Simulation summary

Q: What does r2SCAN+SOC give for conduction electrons in triclinic C10H12O14Y2 [#2] (remark: The electrons are so heavy that they may hop rather than move in bands, which the calculation assumes)?
A: The Seebeck coefficient at 900 K (doping 1e+18 per cm³) is -746 μV/K, the Seebeck coefficient at 900 K (doping 1e+19 per cm³) is -548 μV/K, the Seebeck coefficient at 900 K (doping 1e+20 per cm³) is -348 μV/K and the Seebeck coefficient at 900 K (doping 1e+21 per cm³) is -134 μV/K.

Task: estimate the r2SCAN+SOC result for electrons in Mg2Nb2O7 [P-1] (remark: The electrons are so heavy that they may hop rather than move in bands, which the calculation assumes).
Answer: Seebeck coefficient at 900 K (doping 1e+18 per cm³) -805 μV/K, Seebeck coefficient at 900 K (doping 1e+19 per cm³) -606 μV/K, Seebeck coefficient at 900 K (doping 1e+20 per cm³) -408 μV/K and Seebeck coefficient at 900 K (doping 1e+21 per cm³) -210 μV/K

Q: What does r2SCAN+SOC give for conduction electrons in monoclinic CaAl4O7 [#15]?
A: The Seebeck coefficient at 900 K (doping 1e+18 per cm³) is -530 μV/K, the Seebeck coefficient at 900 K (doping 1e+19 per cm³) is -334 μV/K and the Seebeck coefficient at 900 K (doping 1e+20 per cm³) is -152 μV/K.

Task: estimate the HSE06+SOC result for p-type transport in tetragonal RbAl(NH2)4 [#85] (remark: The holes are so heavy that they may hop rather than move in bands, which the calculation assumes).
Answer: Seebeck coefficient at 900 K (doping 1e+18 per cm³) 820 μV/K, Seebeck coefficient at 900 K (doping 1e+19 per cm³) 622 μV/K, Seebeck coefficient at 900 K (doping 1e+20 per cm³) 423 μV/K and Seebeck coefficient at 900 K (doping 1e+21 per cm³) 221 μV/K

Q: What does r2SCAN+SOC give for conduction electrons in tetragonal ordered Mg0.25Hg0.5Cd0.25Se [#121] (remark: The undoped crystal's own electrons and holes change the coefficient by 10 μV/K or more up to 10¹⁸ per cm³ at 900 K, and the second set's often at heavier doping and lower temperature too. Those values hang on the gap, and on giving electrons and holes the same relaxation time. r2SCAN usually makes a gap too narrow. HSE06 gives these bands a gap of 1.03 eV)?
A: The Seebeck coefficient at 900 K (doping 1e+18 per cm³) is -286 μV/K and the Seebeck coefficient at 900 K (doping 1e+19 per cm³) is -159 μV/K.

Q: What does r2SCAN+SOC give for p-type transport in rhombohedral YSc3(BO3)4 [#155]?
A: The Seebeck coefficient at 900 K (doping 1e+18 per cm³) is 805 μV/K, the Seebeck coefficient at 900 K (doping 1e+19 per cm³) is 607 μV/K, the Seebeck coefficient at 900 K (doping 1e+20 per cm³) is 409 μV/K and the Seebeck coefficient at 900 K (doping 1e+21 per cm³) is 214 μV/K.

Task: estimate the HSE06+SOC result for conduction electrons in tetragonal SrSnTa2O7 [#119].
Answer: Seebeck coefficient at 900 K (doping 1e+18 per cm³) -597 μV/K, Seebeck coefficient at 900 K (doping 1e+19 per cm³) -400 μV/K, Seebeck coefficient at 900 K (doping 1e+20 per cm³) -209 μV/K and Seebeck coefficient at 900 K (doping 1e+21 per cm³) -53 μV/K

Task: estimate the HSE06+SOC result for p-type transport in orthorhombic BaVO3Cl [#62].
Answer: Seebeck coefficient at 900 K (doping 1e+18 per cm³) 791 μV/K, Seebeck coefficient at 900 K (doping 1e+19 per cm³) 593 μV/K, Seebeck coefficient at 900 K (doping 1e+20 per cm³) 394 μV/K and Seebeck coefficient at 900 K (doping 1e+21 per cm³) 195 μV/K

Q: What does HSE06+SOC give for electrons in LaTaO4 [Cmc21]?
A: The Seebeck coefficient at 900 K (doping 1e+18 per cm³) is -763 μV/K, the Seebeck coefficient at 900 K (doping 1e+19 per cm³) is -565 μV/K, the Seebeck coefficient at 900 K (doping 1e+20 per cm³) is -368 μV/K and the Seebeck coefficient at 900 K (doping 1e+21 per cm³) is -178 μV/K.

Q: What does HSE06+SOC give for holes in AgBS2 [I-42d]?
A: The Seebeck coefficient at 900 K (doping 1e+18 per cm³) is 817 μV/K, the Seebeck coefficient at 900 K (doping 1e+19 per cm³) is 619 μV/K, the Seebeck coefficient at 900 K (doping 1e+20 per cm³) is 421 μV/K and the Seebeck coefficient at 900 K (doping 1e+21 per cm³) is 229 μV/K.

Q: What does r2SCAN+SOC give for p-type transport in orthorhombic CuTaO3 [#62] (remark: The undoped crystal's own electrons and holes change the coefficient by 10 μV/K or more up to 10¹⁸ per cm³ at 600 K and up to 10²⁰ at 900 K, and the second set's often at heavier doping and lower temperature too. Those values, of which some even have their sign reversed, hang on the gap, and on giving electrons and holes the same relaxation time. r2SCAN usually makes a gap too narrow. HSE06 gives these bands a gap of 2.03 eV; The holes are so heavy that they may hop rather than move in bands, which the calculation assumes)?
A: The Seebeck coefficient at 900 K (doping 1e+18 per cm³) is -545 μV/K, the Seebeck coefficient at 900 K (doping 1e+19 per cm³) is -409 μV/K, the Seebeck coefficient at 900 K (doping 1e+20 per cm³) is 407 μV/K and the Seebeck coefficient at 900 K (doping 1e+21 per cm³) is 285 μV/K.

Task: estimate the r2SCAN+SOC result for p-type transport in tetragonal KNaO [#129].
Answer: Seebeck coefficient at 900 K (doping 1e+18 per cm³) 929 μV/K, Seebeck coefficient at 900 K (doping 1e+19 per cm³) 731 μV/K, Seebeck coefficient at 900 K (doping 1e+20 per cm³) 533 μV/K and Seebeck coefficient at 900 K (doping 1e+21 per cm³) 337 μV/K

Q: What does HSE06+SOC give for p-type transport in monoclinic RbBiSiS4 [#14]?
A: The Seebeck coefficient at 900 K (doping 1e+18 per cm³) is 775 μV/K, the Seebeck coefficient at 900 K (doping 1e+19 per cm³) is 577 μV/K, the Seebeck coefficient at 900 K (doping 1e+20 per cm³) is 378 μV/K and the Seebeck coefficient at 900 K (doping 1e+21 per cm³) is 182 μV/K.

Task: estimate the r2SCAN+SOC result for conduction electrons in orthorhombic AgPtAsS2 [#36] (remark: The undoped crystal's own electrons and holes change the coefficient by 10 μV/K or more up to 10¹⁸ per cm³ at 300 K, up to 10¹⁹ at 600 K and up to 10²⁰ at 900 K, and the second set's often at heavier doping and lower temperature too. Those values hang on the gap, and on giving electrons and holes the same relaxation time. r2SCAN usually makes a gap too narrow. HSE06 gives these bands a gap of 0.69 eV).
Answer: Seebeck coefficient at 900 K (doping 1e+18 per cm³) -103 μV/K, Seebeck coefficient at 900 K (doping 1e+19 per cm³) -138 μV/K, Seebeck coefficient at 900 K (doping 1e+20 per cm³) -245 μV/K and Seebeck coefficient at 900 K (doping 1e+21 per cm³) -132 μV/K

Q: What does r2SCAN+SOC give for holes in InAl7N8 [Cm]?
A: The Seebeck coefficient at 900 K (doping 1e+18 per cm³) is 842 μV/K, the Seebeck coefficient at 900 K (doping 1e+19 per cm³) is 643 μV/K, the Seebeck coefficient at 900 K (doping 1e+20 per cm³) is 445 μV/K and the Seebeck coefficient at 900 K (doping 1e+21 per cm³) is 251 μV/K.

Q: What does r2SCAN+SOC give for conduction electrons in chalcopyrite GaAs0.5P0.5?
A: The Seebeck coefficient at 900 K (doping 1e+18 per cm³) is -680 μV/K, the Seebeck coefficient at 900 K (doping 1e+19 per cm³) is -482 μV/K, the Seebeck coefficient at 900 K (doping 1e+20 per cm³) is -290 μV/K and the Seebeck coefficient at 900 K (doping 1e+21 per cm³) is -128 μV/K.

Task: estimate the HSE06+SOC result for p-type transport in beta-CuI [#164].
Answer: Seebeck coefficient at 900 K (doping 1e+18 per cm³) 636 μV/K, Seebeck coefficient at 900 K (doping 1e+19 per cm³) 438 μV/K, Seebeck coefficient at 900 K (doping 1e+20 per cm³) 252 μV/K and Seebeck coefficient at 900 K (doping 1e+21 per cm³) 119 μV/K

Task: estimate the r2SCAN+SOC result for holes in tetragonal Ru2Si3 [P-4c2] (remark: The undoped crystal's own electrons and holes change the coefficient by 10 μV/K or more up to 10¹⁸ per cm³ at 600 K and up to 10¹⁹ at 900 K, and the second set's often at heavier doping and lower temperature too. Those values hang on the gap, and on giving electrons and holes the same relaxation time. HSE06 gives these bands a gap of 0.87 eV).
Answer: Seebeck coefficient at 900 K (doping 1e+18 per cm³) 159 μV/K, Seebeck coefficient at 900 K (doping 1e+19 per cm³) 302 μV/K, Seebeck coefficient at 900 K (doping 1e+20 per cm³) 219 μV/K and Seebeck coefficient at 900 K (doping 1e+21 per cm³) 103 μV/K

Q: What does HSE06+SOC give for p-type transport in monoclinic Ba2CaSnTe4 [#10]?
A: The Seebeck coefficient at 900 K (doping 1e+18 per cm³) is 732 μV/K, the Seebeck coefficient at 900 K (doping 1e+19 per cm³) is 534 μV/K, the Seebeck coefficient at 900 K (doping 1e+20 per cm³) is 337 μV/K and the Seebeck coefficient at 900 K (doping 1e+21 per cm³) is 144 μV/K.

Task: estimate the r2SCAN+SOC result for holes in K2WO4 [C2/m].
Answer: Seebeck coefficient at 900 K (doping 1e+18 per cm³) 799 μV/K, Seebeck coefficient at 900 K (doping 1e+19 per cm³) 601 μV/K, Seebeck coefficient at 900 K (doping 1e+20 per cm³) 403 μV/K and Seebeck coefficient at 900 K (doping 1e+21 per cm³) 211 μV/K

Q: What does HSE06+SOC give for holes in LiLaO2 [P21/c]?
A: The Seebeck coefficient at 900 K (doping 1e+18 per cm³) is 789 μV/K, the Seebeck coefficient at 900 K (doping 1e+19 per cm³) is 591 μV/K, the Seebeck coefficient at 900 K (doping 1e+20 per cm³) is 393 μV/K and the Seebeck coefficient at 900 K (doping 1e+21 per cm³) is 203 μV/K.

Q: What does HSE06+SOC give for conduction electrons in cubic Mg4P6ON12 [#217]?
A: The Seebeck coefficient at 900 K (doping 1e+18 per cm³) is -584 μV/K, the Seebeck coefficient at 900 K (doping 1e+19 per cm³) is -387 μV/K, the Seebeck coefficient at 900 K (doping 1e+20 per cm³) is -200 μV/K and the Seebeck coefficient at 900 K (doping 1e+21 per cm³) is -60 μV/K.

Q: What does HSE06+SOC give for holes in TlHg5Cl11 [C2/m]?
A: The Seebeck coefficient at 900 K (doping 1e+18 per cm³) is 692 μV/K, the Seebeck coefficient at 900 K (doping 1e+19 per cm³) is 494 μV/K, the Seebeck coefficient at 900 K (doping 1e+20 per cm³) is 294 μV/K and the Seebeck coefficient at 900 K (doping 1e+21 per cm³) is 91 μV/K.

Task: estimate the HSE06+SOC result for conduction electrons in monoclinic RhSi [#14].
Answer: Seebeck coefficient at 900 K (doping 1e+18 per cm³) -11 μV/K, Seebeck coefficient at 900 K (doping 1e+19 per cm³) -12 μV/K, Seebeck coefficient at 900 K (doping 1e+20 per cm³) -25 μV/K and Seebeck coefficient at 900 K (doping 1e+21 per cm³) -87 μV/K